[r²SCAN] a-InGaZnO4 at a low density of 5.53 g/cm³, O atom (bonded to 1 In, 1 Ga and 1 Zn; to 1 In, 1 Ga and 2 Zn without the defect; 2.55 Å from the defect) at an O vacancy (charge 0; the missing O was bonded to 2 In and 1 Ga; nearest metals In at 1.5 Å, In at 2.0 Å, Ga at 2.9 Å, Ga at 3.2 Å and In at 3.2 Å) (remark: not checked against measurements; a learned potential made the glass; with the core hole its sign may differ): ΔE_B(O 1s, initial state) with respect to the pristine-film O average = 0.18 eV, initial-state ΔBE(O 1s) vs. the same atom without the defect = -0.01 eV